First-principles data

When β-quartz SiO$_2$ (-0.8% biaxial strain in the (11-20) plane) is calculated with PBE (remark: doubtful), the hole mass (harmonic mean over directions) is 2.442 m_e.
When hcp Sn (started as hcp) is calculated with r2SCAN, the density is 7.294 g/cm³, the mean distance to the nearest neighbour is 3.320 Å, the lattice constant a is 3.419 Å, the lattice constant c is 5.339 Å and the shortest distance from Sn to another atom is 3.320 Å. In the lab, Sn (body-centred tetragonal, I41/amd) shows a density of 7.28 g/cm³.
We ran MS2 on a sheet of FeBi2Se4 (+3% biaxial strain in its plane) and found that its net magnetic moment is 0.57 μB/atom.
We ran PBE on HfW$_2$S$_4$Se$_2$ [No. 8] (remark: doubtful: it includes the strain energy of another functional's geometry) and found that its formation energy is -0.88 eV/atom.